Calculated properties

MgPd5Al4 (space group P4/mmm)
functional: DFT-PBEsol
formation energy from the elements: -0.9 eV atom⁻¹

MgCd₄SeTe₄ (space group #160)
functional: DFT-PBEsol
CBM effective mass: 0.08 mₑ

Mg2HgZn2Te5 (space group R3m), at 1 GPa
functional: DFT-r2SCAN
lowest zone-center optical phonon frequency (negative if imaginary): 16.77 cm-1

HgGaAlTe₃Se (space group #1)
functional: DFT-r2SCAN
average distance between Se and its 3 nearest neighbours: 2.536 Å